Simulation summary

[r2SCAN+rVV10] WCl5(ads) on a-SiO2, Si-CH3 site density 4.1 /nm², not dissociated, surface concentration 0.69E14 cm-2 (remark: one small patch, and a learned potential made the glass): surface deformation energy = 0.23 eV, adsorbate contribution to the deformation energy = 0.39 eV, interaction energy of the strained adsorbate and surface in the distortion/interaction analysis = -1.20 eV, nonlocal vdW term of the adsorption energy = -0.44 eV, ΔZPE_ads = 0.03 eV, highest harmonic wavenumber of the adsorbate = 405 cm^-1
[r2SCAN+rVV10] CoCp(CO)2 adsorbed on Ge(100)-(2×1), with one Cl on each dimer atom, coverage 0.78 per nm², intact: surface deformation energy = 0.01 eV, adsorbate contribution to the deformation energy = 0.00 eV, interaction energy of the strained adsorbate and surface in the distortion/interaction analysis = -0.48 eV, nonlocal vdW term of the adsorption energy = -0.30 eV
[r2SCAN+rVV10] SiMe4 adsorbed on hydroxylated anatase TiO2(001), with 4.7 terminal OH per nm², not dissociated, surface concentration 0.78E14 cm-2 (remark: the real surface's reconstruction is left out): surface deformation energy = 0.01 eV, adsorbate contribution to the deformation energy = 0.01 eV, interaction energy of the strained adsorbate and surface in the distortion/interaction analysis = -0.48 eV, nonlocal vdW term of the adsorption energy = -0.29 eV
[r2SCAN+rVV10] Te(SiMe3)2 adsorbed on hydroxylated α-Al2O3(0001), with 15.3 bridging OH per nm², not dissociated, surface concentration 0.73E14 cm-2: surface deformation energy = 0.02 eV, adsorbate contribution to the deformation energy = 0.12 eV, interaction energy of the strained adsorbate and surface in the distortion/interaction analysis = -1.03 eV, nonlocal vdW term of the adsorption energy = -0.57 eV
[r2SCAN+rVV10] Sn(NMe2)4 adsorbed on bare AlN(10-10), coverage 0.59 per nm², intact (remark: at best metastable, as a reacted form is lower in r2SCAN+rVV10): surface deformation energy = 0.86 eV, adsorbate contribution to the deformation energy = 2.41 eV, interaction energy of the strained adsorbate and surface in the distortion/interaction analysis = -8.58 eV, nonlocal vdW term of the adsorption energy = -0.98 eV
[r2SCAN+rVV10] CH4 on the bare GaN(10-10) surface, not dissociated, surface concentration 1.01E14 cm-2: surface deformation energy = 0.01 eV, adsorbate contribution to the deformation energy = 0.02 eV, interaction energy of the strained adsorbate and surface in the distortion/interaction analysis = -0.31 eV, nonlocal vdW term of the adsorption energy = -0.13 eV, ΔZPE_ads = 0.03 eV, highest harmonic wavenumber of the adsorbate = 3127 cm^-1
[r2SCAN+rVV10] HCOOH adsorbed on H-terminated 4H-SiC(0001), with one H on each top Si atom, not dissociated, surface concentration 1.02E14 cm-2: surface deformation energy = 0.00 eV, adsorbate contribution to the deformation energy = 0.00 eV, interaction energy of the strained adsorbate and surface in the distortion/interaction analysis = -0.18 eV, nonlocal vdW term of the adsorption energy = -0.11 eV, ΔZPE_ads = 0.01 eV, highest harmonic wavenumber of the adsorbate = 3627 cm^-1
[r2SCAN+rVV10] adsorbed CO on fluorinated bixbyite-phase Y2O3(111) with a bridging F density of 3.1 nm⁻², not dissociated, surface concentration 0.52E14 cm-2: surface deformation energy = 0.02 eV, adsorbate contribution to the deformation energy = 0.00 eV, interaction energy of the strained adsorbate and surface in the distortion/interaction analysis = -0.46 eV, nonlocal vdW term of the adsorption energy = -0.10 eV, ΔZPE_ads = 0.04 eV, highest harmonic wavenumber of the adsorbate = 2217 cm^-1
[r2SCAN+rVV10] adsorbed SiCl2 on bare Cu(111), not dissociated, surface concentration 1.14E14 cm-2 (remark: a lower site may have been missed; at best metastable, as a reacted form is lower in r2SCAN+rVV10): surface deformation energy = 0.03 eV, adsorbate contribution to the deformation energy = 0.00 eV, interaction energy of the strained adsorbate and surface in the distortion/interaction analysis = -2.40 eV, nonlocal vdW term of the adsorption energy = -0.35 eV, ΔZPE_ads = 0.03 eV, highest harmonic wavenumber of the adsorbate = 525 cm^-1
[r2SCAN+rVV10] 3-hexyne adsorbed on Ru(0001), with a full layer of H in fcc hollows, not dissociated, surface concentration 0.99E14 cm-2 (remark: at best metastable, as a reacted form is lower in r2SCAN+rVV10; a bond of the surface opens): surface deformation energy = 1.69 eV, adsorbate contribution to the deformation energy = 3.46 eV, interaction energy of the strained adsorbate and surface in the distortion/interaction analysis = -6.58 eV, nonlocal vdW term of the adsorption energy = -0.65 eV
[r2SCAN+rVV10] Cl/m-WO3(001) (bare surface), 0.92 adsorbates per nm²: surface deformation energy = 0.23 eV, interaction energy of the strained adsorbate and surface in the distortion/interaction analysis = -0.90 eV, nonlocal vdW term of the adsorption energy = -0.18 eV, ΔZPE_ads = 0.03 eV, highest harmonic wavenumber of the adsorbate = 257 cm^-1
[r2SCAN+rVV10] adsorbed MoCl5 on bare Co(0001), not dissociated, surface concentration 1.19E14 cm-2 (remark: at best metastable, as a reacted form is lower in r2SCAN+rVV10): surface deformation energy = 0.21 eV, adsorbate contribution to the deformation energy = 2.54 eV, interaction energy of the strained adsorbate and surface in the distortion/interaction analysis = -7.46 eV, nonlocal vdW term of the adsorption energy = -0.91 eV, ΔZPE_ads = -0.01 eV, highest harmonic wavenumber of the adsorbate = 362 cm^-1
[r2SCAN+rVV10] Hf(OMe)4 adsorbed on β-Si3N4(0001) with 6.0 F and 6.0 NH per nm², not dissociated, surface concentration 0.67E14 cm-2 (remark: at best metastable, as a reacted form is lower in r2SCAN+rVV10): surface deformation energy = 0.06 eV, adsorbate contribution to the deformation energy = 0.33 eV, interaction energy of the strained adsorbate and surface in the distortion/interaction analysis = -1.29 eV, nonlocal vdW term of the adsorption energy = -0.49 eV
[r2SCAN+rVV10] SiMe3(NMe2) adsorbed on amorphous HfO2 with 6.7 OH per nm², not dissociated, surface concentration 0.84E14 cm-2 (remark: one small patch, and a learned potential made the glass): surface deformation energy = 0.30 eV, adsorbate contribution to the deformation energy = 0.21 eV, interaction energy of the strained adsorbate and surface in the distortion/interaction analysis = -1.69 eV, nonlocal vdW term of the adsorption energy = -0.69 eV
[r2SCAN+rVV10] CH3 on the bare RuAl(110) surface, not dissociated, surface concentration 1.00E14 cm-2: surface deformation energy = 0.06 eV, adsorbate contribution to the deformation energy = 0.56 eV, interaction energy of the strained adsorbate and surface in the distortion/interaction analysis = -2.79 eV, nonlocal vdW term of the adsorption energy = -0.18 eV, ΔZPE_ads = 0.10 eV, highest harmonic wavenumber of the adsorbate = 2996 cm^-1
[r2SCAN+rVV10] CHF3 on the TiN(111) surface passivated by a complete layer of NH where the next N layer would be, not dissociated, surface concentration 1.08E14 cm-2 (remark: an idealized termination): surface deformation energy = 0.08 eV, adsorbate contribution to the deformation energy = 0.01 eV, interaction energy of the strained adsorbate and surface in the distortion/interaction analysis = -0.41 eV, nonlocal vdW term of the adsorption energy = -0.17 eV, ΔZPE_ads = 0.02 eV, highest harmonic wavenumber of the adsorbate = 3102 cm^-1
[r2SCAN+rVV10] InMe3 adsorbed on bare bixbyite In2O3(111), coverage 0.56 per nm², intact (remark: at best metastable, as a reacted form is lower in r2SCAN+rVV10): surface deformation energy = 0.36 eV, adsorbate contribution to the deformation energy = 1.04 eV, interaction energy of the strained adsorbate and surface in the distortion/interaction analysis = -3.04 eV, nonlocal vdW term of the adsorption energy = -0.47 eV
[r2SCAN+rVV10] adsorbed O3 on bare Pd(111), not dissociated, surface concentration 0.95E14 cm-2 (remark: at best metastable, as a reacted form is lower in r2SCAN+rVV10): surface deformation energy = 0.07 eV, adsorbate contribution to the deformation energy = 0.84 eV, interaction energy of the strained adsorbate and surface in the distortion/interaction analysis = -3.20 eV, nonlocal vdW term of the adsorption energy = -0.27 eV, ΔZPE_ads = 0.02 eV, highest harmonic wavenumber of the adsorbate = 823 cm^-1
[r2SCAN+rVV10] atomic H adsorbed on Si(100)-(2×1), with one H on each dimer atom, coverage 0.85 per nm² (remark: a bond of the surface opens): surface deformation energy = 2.28 eV, interaction energy of the strained adsorbate and surface in the distortion/interaction analysis = -3.59 eV, nonlocal vdW term of the adsorption energy = -0.03 eV, ΔZPE_ads = 0.21 eV, highest harmonic wavenumber of the adsorbate = 2114 cm^-1
[r2SCAN+rVV10] TiCl4 adsorbed on fluorinated rutile GeO2(110), with 5.6 terminal F and 5.6 bridging F per nm², coverage 0.93 per nm², intact: surface deformation energy = 0.00 eV, adsorbate contribution to the deformation energy = 0.02 eV, interaction energy of the strained adsorbate and surface in the distortion/interaction analysis = -0.42 eV, nonlocal vdW term of the adsorption energy = -0.30 eV, ΔZPE_ads = 0.01 eV, highest harmonic wavenumber of the adsorbate = 500 cm^-1
[r2SCAN+rVV10] MeSO3H adsorbed on Si0.5Ge0.5(100)-(2×1), with one H on each dimer atom, not dissociated, surface concentration 0.82E14 cm-2 (remark: one random arrangement of the alloy): surface deformation energy = 0.02 eV, adsorbate contribution to the deformation energy = 0.02 eV, interaction energy of the strained adsorbate and surface in the distortion/interaction analysis = -0.49 eV, nonlocal vdW term of the adsorption energy = -0.24 eV